Task: estimate the r²SCAN result for CsLaSn2S6 in P4/mmm (remark: doubtful: it includes the strain energy of another functional's geometry).
Answer: formation energy -1.04 eV/atom

Task: estimate the LDA result for WPBr in P-6m2 (remark: doubtful: it includes the strain energy of another functional's geometry).
Answer: formation energy -0.01 eV/atom